DFT results

* Ba2 Mn1 Sb4 Ti1 (space group I-4m2), strained +0.75% in shear between [110] and [001]: GGA-PBEsol (remark: doubtful) DOS near E_F (about ±0.2 eV) 0.522 states/eV per atom, electron spin polarization in an energy window around E_F -77.85 %, highest spin moment of any atom 3.567 Bohr magnetons, energy relative to the unstrained structure 0.151 meV/atom, shear stress τ 0.214 GPa
* Co1 Se1 (space group P6_3/mmc), in the unit cell of TiSe: GGA-PBEsol DOS near E_F (about ±0.2 eV) 1.679 states/eV per atom, Fermi-surface average of v_F 1.683 10⁵ m/s, electron spin polarization in an energy window around E_F -54.22 %, highest spin moment of any atom 0.861 Bohr magnetons
* Al2 Co1 Cu1 (space group P4/mmm), +1.5% [100] uniaxial strain: GGA-PBE DOS near E_F (about ±0.2 eV) 0.356 states/eV per atom, Fermi-surface average of v_F 6.099 10⁵ m/s, electron spin polarization in an energy window around E_F 0.31 %, highest spin moment of any atom 0.549 Bohr magnetons, energy relative to the unstrained structure 1.093 meV/atom, axial stress under uniaxial loading (tensile positive) 1.798 GPa
* Co6 Nb1 Ta1 (space group P-6m2), -1.5% [11-20] uniaxial strain: GGA-PBE DOS near E_F (about ±0.2 eV) 0.983 states/eV per atom, energy relative to the unstrained structure 2.936 meV/atom, axial stress under uniaxial loading (tensile positive) -5.154 GPa
* W2NbCN2 (space group P3m1): LDA DOS near E_F (about ±0.2 eV) 0.334 states/eV per atom
* As3 C1 Mo2 Ru2 (space group P3m1): GGA-PBE DOS near E_F (about ±0.2 eV) 1.007 states/eV per atom
* B1 Ga1 P4 Y2 (space group Pm): GGA-PBEsol DOS near E_F (about ±0.2 eV) 0.145 states/eV per atom
* Al1 Ge1 Mo1 N1 (space group P-6m2), under an applied pressure of 1.5 GPa: r²SCAN DOS near E_F (about ±0.2 eV) 0.470 states/eV per atom
* WC-type NbN, strained +3.6% in shear between [1-100] and [11-20]: WC DOS near E_F (about ±0.2 eV) 0.112 states/eV per atom, energy relative to the unstrained structure 8.126 meV/atom, shear stress τ 6.835 GPa
* InGaSbAs (space group P3m1): rSCAN DOS near E_F (about ±0.2 eV) 0.085 states/eV per atom
* 4H-Ag (space group P6_3/mmc), P63/mmc starting geometry: r²SCAN DOS near E_F (about ±0.2 eV) 0.258 states/eV per atom
* B1 Mn3 N3 (space group P4/mmm), in the unit cell of Zn3BN3: r²SCAN DOS near E_F (about ±0.2 eV) 0.336 states/eV per atom, electron spin polarization in an energy window around E_F 33.02 %, highest spin moment of any atom 3.783 Bohr magnetons
* PdFe2Co (space group P-6m2): GGA-PBEsol DOS near E_F (about ±0.2 eV) 1.267 states/eV per atom, Fermi-surface average of v_F 2.262 10⁵ m/s, electron spin polarization in an energy window around E_F -72.36 %, highest spin moment of any atom 2.682 Bohr magnetons
* Cu1 O1 (space group P4_2/mmc), -2% [110] uniaxial strain: GGA-PBEsol DOS near E_F (about ±0.2 eV) 0.561 states/eV per atom, Fermi-surface average of v_F 2.956 10⁵ m/s
* Ge5 Si2 Sn1 (space group R3m), +0.75% (0001) biaxial strain: GGA-PBE DOS near E_F (about ±0.2 eV) 0.047 states/eV per atom, energy relative to the unstrained structure 1.118 meV/atom, avg. in-plane stress (+ = tension) 1.057 GPa
* multilayer Ti3C2 MXene: LDA DOS near E_F (about ±0.2 eV) 0.378 states/eV per atom